Q: What does r2SCAN meta-GGA give for the (010) surface of Ag2Nb3Se6Te (space group Amm2) (10.2 Å film) (remark: doubtful)?
A: The density of states within about 0.2 eV of the Fermi level is 0.286 states/eV per atom.

Q: What does HSE06 hybrid DFT give for the TiTaNi2Si2(010) surface (space group Amm2, #38) (7.9-Å-thick slab)?
A: The calculated band gap is 0.00 eV.

Task: estimate the PET-OMat-S (machine-learned potential) result for the Ge_V defect (12-fold site) in V3B2 (space group P4/mbm, #127) (1 in every 18 substituted).
Answer: substitution energy 1.14 eV

Task: estimate the OFR2 result for a neutral Cu vacancy in Nb2CuC (space group P63/mmc) (32-atom cell).
Answer: density of states within about 0.4 eV of the Fermi level 0.658 states/eV per atom

Q: What does DFT (PBEsol) give for brownmillerite Ca2Al2O5?
A: The energy of formation is -3.14 eV/atom.
In experiments on Ca2Al2O5 (phase not stated), the formation enthalpy is -704 kcal/mol (298 K).

Q: What does SCAN+rVV10 give for the Re_Ge defect in Ag2GeS3 (space group Cm, #8) (1 in every 6 substituted)?
A: The net spin moment of the cell is 0.995 μB and the largest spin moment on one atom is 0.635 μB.

Task: estimate the r2SCAN+D3(BJ) result for the neutral v_S defect in ZrSSe (space group P2/m, #10) (relative to the pure elements, supercell of 24 atoms).
Answer: defect formation energy 3.72 eV

Task: estimate the DFT (PBEsol) result for the neutral v_Te defect (site 3 of 4) in InGa4Te7 (space group Pmn21, #31) (24 atoms/cell) (remark: doubtful).
Answer: net spin moment of the cell 0.233 μB and largest spin moment on one atom 0.052 μB

Task: estimate the HSE06 hybrid DFT result for La7Bi3N2 (space group Cmmm, #65) (remark: doubtful: it includes the strain energy of another functional's geometry).
Answer: energy of formation -1.08 eV/atom

Q: What does r2SCAN meta-GGA give for the Ge_Sn defect in L12 Ni3Sn (1 in every 8 substituted)?
A: The density of states within about 0.4 eV of the Fermi level is 0.777 states/eV per atom.

Task: estimate the MACE-MPA-0 (machine-learned potential) result for ordered Ba0.5Ca0.5AuAs (space group P-3m1, #164) (remark: without LO-TO splitting).
Answer: top optical phonon 162 cm-1

Q: What does r2SCAN meta-GGA give for the Bi_Te defect (site 1 of 2) in ScInTe2 (space group R3m, #160) (1 in every 14 substituted)?
A: The substitution energy is 1.63 eV.

Q: What does HISS give for CoCu4Al5 (space group C2/m, #12)?
A: The calculated band gap is 0.00 eV.

Q: What does r2SCAN+rVV10 give for the Li_Al defect in CaF2-type PtAl2 (1 in every 16 substituted)?
A: The density of states within about 0.4 eV of the Fermi level is 0.376 states/eV per atom.

Task: estimate the DFT-LDA result for the (100) surface of Y5SnSe4 (space group I4/m) (18.3 Å film) (remark: doubtful).
Answer: density of states within about 0.2 eV of the Fermi level 0.387 states/eV per atom

Task: estimate the DFT-LDA result for the RbSrSb(100) surface (space group P4/nmm, #129) (11.2-Å-thick slab).
Answer: electron affinity 2.48 eV

Task: estimate the DFT (PBEsol) result for the (010) surface of Na2Li2NpO5 (space group Cm) (9.0 Å film).
Answer: ionization energy 2.87 eV

Task: estimate the GAM result for a slab cut parallel to the (010) plane of Ni3AsS (thickness t ≈ 13 Å (ordered-cell indices)).
Answer: work function 4.66 eV

Q: What does PET-MAD-S 1.6 (machine-learned potential) give for ordered Cd0.5Zn0.5S0.375Se0.625 (space group P3m1, #156)?
A: The elastic constant C44 is 16.61 GPa and the Poisson's ratio (Hill average) is 0.342.

Task: estimate the r2SCAN meta-GGA result for the (11-20) surface of SrCrF6 (space group R-3m) (7.1 Å film).
Answer: mean distance to the nearest neighbour 1.919 Å, distance between the film's outermost nuclei 6.190 Å and shortest distance between two atoms 1.775 Å

Task: estimate the SOGGA result for the Li_Nb defect in A15 Nb3Sn (space group Pm-3n, #223) (1 in every 24 substituted).
Answer: density of states within about 0.4 eV of the Fermi level 1.010 states/eV per atom

Q: What does BEEF-vdW give for the CuIn6Sb2(10-10) surface (space group P-62m, #189) (6.8-Å-thick slab)?
A: The calculated band gap is 0.00 eV.

Task: estimate the vdW-DF result for the N_O defect (site 3 of 3) in KLaTi2O6 (space group P4/mmm, #123) (1 in every 24 substituted) (remark: doubtful: it includes the strain energy of another functional's geometry).
Answer: substitution energy 5.10 eV

Task: estimate the HISS result for a neutral Te-on-Se antisite in Sc6PTe3Se2 (space group C2/m) (36-atom cell).
Answer: density of states within about 0.4 eV of the Fermi level 0.339 states/eV per atom